{"compound": "breaking of the Si-N bond by OH⁻(aq) in SiN_x modeled as the cluster SiF3-N(SiH3)2", "system": "6 additional explicit water molecules, 1 M etchant, associative mechanism", "method": "B3LYP-D4/C-PCM", "remark": "this method missed its lab check; ωB97M-V's Si-N barriers are far below those from measured etch rates", "free-energy increase ΔG at 25 °C between the two states identified by ωB97M-V as setting the barrier [kJ/mol]": 78.4}
{"compound": "aqueous HF attack on the Si-H bond of SiH2(SiH3)-H, a cluster model of silicon, in the presence of H3O⁺", "system": "microsolvated by 3 additional H2O, c(preassociated etchant) = 1 mol/L, direct path without an adduct", "method": "B3LYP-D4/C-PCM", "remark": "this method missed its lab check", "free-energy increase ΔG at 25 °C between the two states identified by ωB97M-V as setting the barrier [kJ/mol]": 112.4}
{"compound": "aqueous-phase OH⁻ attack cleaving the Hf–N linkage of the HfF3-NH2 cluster representing an oxidized hafnium nitride surface", "system": "microsolvated by 3 additional H2O, c(etchant) = 1 mol/L, bond hydrolysis", "method": "B3LYP-D4/C-PCM", "remark": "this method missed its lab check; the metal has fewer neighbors than in many solids, so may react far more easily than its film; the metal may hold too few waters; ωB97M-V's barriers on metals are below measured ones", "free-energy increase ΔG at 25 °C between the two states identified by ωB97M-V as setting the barrier [kJ/mol]": 62.1}
{"compound": "aqueous-phase oxidation of Cd(OH)(H2O)2-SeH (a model cluster for CdSe) with H2O2 at the Cd-Se bond", "system": "3 more waters included explicitly, 1 mol dm⁻³ etchant, oxidation proceeds stepwise", "method": "B3LYP-D4/C-PCM", "remark": "this method missed its lab check; the metal has fewer neighbors than in many solids, so may react far more easily than its film; the metal may hold too few waters; ωB97M-V's barriers on metals are below measured ones", "free-energy increase ΔG at 25 °C between the two states identified by ωB97M-V as setting the barrier [kJ/mol]": 87.0}
{"compound": "aqueous oxidation of the Si-As bond of SiH2(OH)-AsH2 (a cluster model of arsenic-doped silicon) by peracetic acid with HF", "system": "3 extra explicit H2O, preassociated etchant at 1 mol/L, multistep oxidation", "method": "B3LYP-D4/C-PCM", "remark": "this method missed its lab check", "free-energy increase ΔG at 25 °C between the two states identified by ωB97M-V as setting the barrier [kJ/mol]": 69.9}
{"compound": "Si–Si bond of the Si cluster SiF3–SiH3 oxidized by aqueous CH3C(O)OOH in the presence of HF", "system": "3 extra explicit H2O, preassociated etchant at 1 mol/L, multistep oxidation", "method": "B3LYP-D4/C-PCM", "remark": "this method missed its lab check", "free-energy increase ΔG at 25 °C between the two states identified by ωB97M-V as setting the barrier [kJ/mol]": 30.1}
{"compound": "aqueous HF attack breaking the Si-O bond of Si(CH2OH)(OH)2-OSiH3 (cluster model of a low-k dielectric film or a silane monolayer)", "system": "3 additional explicit water molecules, 1 M etchant, associative mechanism", "method": "B3LYP-D4/C-PCM", "remark": "this method missed its lab check", "free-energy increase ΔG at 25 °C between the two states identified by ωB97M-V as setting the barrier [kJ/mol]": 55.6}
{"compound": "the aqueous oxidation of the Si-Ge bond of SiH3-GeH3 (a cluster model of SiGe) by H2O2 with HCl", "system": "3 further explicit waters, etchant at 1 mol/L, its parts already together, one-step oxidation", "method": "B3LYP-D4/C-PCM", "remark": "this method missed its lab check; ωB97M-V's barriers for Ge and SiGe are far above those from measured etch rates", "free-energy increase ΔG at 25 °C between the two states identified by ωB97M-V as setting the barrier [kJ/mol]": 122.8}
{"compound": "zinc–oxygen bond breaking in Zn(OH)(H2O)2–OZn(OH)(H2O)2 on reaction with HBr in water (cluster model of an oxide of indium, gallium, zinc or tin, for example IGZO or ITO)", "system": "reactants plus 3 explicit H2O, preformed etchant complex conc. 1 M, incoming group attaches to the metal first", "method": "B3LYP-D4/C-PCM", "remark": "this method missed its lab check; the metal has fewer neighbors than in many solids, so may react far more easily than its film; the metal may hold too few waters; ωB97M-V's barriers on metals are below measured ones; forms with a further bridge, which can be much lower, were left out", "free-energy increase ΔG at 25 °C between the two states identified by ωB97M-V as setting the barrier [kJ/mol]": 32.5}
{"compound": "aqueous cleavage of the Sn-O bond of Sn(CH3)2(OH)-OSn(OH)2CH3 (a cluster model of a tin-oxo resist) by H2O2 (keeping its O-O bond)", "system": "3 additional explicit waters, etchant concentration 1 mol/L, via initial coordination of the entering group to the metal", "method": "B3LYP-D4/C-PCM", "remark": "this method missed its lab check; rough, as its top isn't a saddle; the metal has fewer neighbors than in many solids, so may react far more easily than its film; the metal may hold too few waters; ωB97M-V's barriers on metals are below measured ones; forms with a further bridge, which can be much lower, were left out", "free-energy increase ΔG at 25 °C between the two states identified by ωB97M-V as setting the barrier [kJ/mol]": 22.2}
{"compound": "HfF3-NHHf(OH)3 + H3PO4 reaction in water (Hf–N cleavage, cluster model of an oxidized Hf nitride surface)", "system": "3 additional explicit waters, etchant concentration 1 mol/L, via initial coordination of the entering group to the metal", "method": "B3LYP-D4/C-PCM", "remark": "this method missed its lab check; the metal has fewer neighbors than in many solids, so may react far more easily than its film; the metal may hold too few waters; ωB97M-V's barriers on metals are below measured ones; forms with a further bridge, which can be much lower, were left out", "free-energy increase ΔG at 25 °C between the two states identified by ωB97M-V as setting the barrier [kJ/mol]": 63.9}
{"compound": "aqueous cleavage of the Si-Si bond of SiH(OH)-SiH2 in the ring SiH(OH)(SiH2)5 (a cluster model of amorphous silicon) by water", "system": "adduct-free direct route in pure H₂O, 3 explicit waters in addition to the reactants", "method": "B3LYP-D4/C-PCM", "remark": "this method missed its lab check", "free-energy increase ΔG at 25 °C between the two states identified by ωB97M-V as setting the barrier [kJ/mol]": 105.0}
{"compound": "NH3-assisted Si(NH2)2(OH)-N(SiH3)2 + H2O reaction (aqueous Si–N cleavage, silicon nitride cluster model)", "system": "3 additional explicit water molecules, 1 M etchant, associative mechanism", "method": "B3LYP-D4/C-PCM", "remark": "this method missed its lab check; probably overstates the barrier, as another protonated group would leave first; ωB97M-V's Si-N barriers are far below those from measured etch rates", "free-energy increase ΔG at 25 °C between the two states identified by ωB97M-V as setting the barrier [kJ/mol]": 81.8}
{"compound": "aqueous-phase oxidation of In(OH)2(H2O)-SbH2 (a model cluster for InSb) with Br2 at the In-Sb bond", "system": "3 more waters included explicitly, 1 mol dm⁻³ etchant, oxidation proceeds stepwise", "method": "B3LYP-D4/C-PCM", "remark": "this method missed its lab check; the metal has fewer neighbors than in many solids, so may react far more easily than its film; the metal may hold too few waters; ωB97M-V's barriers on metals are below measured ones", "free-energy increase ΔG at 25 °C between the two states identified by ωB97M-V as setting the barrier [kJ/mol]": 21.2}
{"compound": "solution-phase Si-Si bond oxidation of Si(OH)3-SiH(SiH3)2 (Si cluster model, oxidizer: H2O2, solvent: water)", "system": "3 more waters included explicitly, 1 mol dm⁻³ etchant, oxidation proceeds stepwise", "method": "B3LYP-D4/C-PCM", "remark": "this method missed its lab check", "free-energy increase ΔG at 25 °C between the two states identified by ωB97M-V as setting the barrier [kJ/mol]": 88.0}
{"compound": "scission of the Si–P linkage in SiF3–PH2 (cluster representing Si:P) by the HF2⁻ anion in water", "system": "3 additional explicit water molecules, 1 M etchant, associative mechanism", "method": "B3LYP-D4/C-PCM", "remark": "this method missed its lab check; rough, as its top isn't a saddle", "free-energy increase ΔG at 25 °C between the two states identified by ωB97M-V as setting the barrier [kJ/mol]": 33.1}
{"compound": "wet-etch step in which aqueous F⁻ breaks the Al-N bond of the AlN cluster model Al(NH2)2(NH3)-NHAl(NH2)2(NH3)", "system": "3 additional explicit waters, etchant concentration 1 mol/L, via initial coordination of the entering group to the metal", "method": "B3LYP-D4/C-PCM", "remark": "this method missed its lab check; the metal has fewer neighbors than in many solids, so may react far more easily than its film; the metal may hold too few waters; ωB97M-V's barriers on metals are below measured ones; forms with a further bridge, which can be much lower, were left out", "free-energy increase ΔG at 25 °C between the two states identified by ωB97M-V as setting the barrier [kJ/mol]": 55.5}
{"compound": "aqueous-phase oxidation by peroxyacetic acid of the Si-Si bond in silicon modeled as a Si(OH)3-SiH(SiH3)2 cluster", "system": "3 more waters included explicitly, 1 mol dm⁻³ etchant, oxidation proceeds stepwise", "method": "B3LYP-D4/C-PCM", "remark": "this method missed its lab check", "free-energy increase ΔG at 25 °C between the two states identified by ωB97M-V as setting the barrier [kJ/mol]": 54.8}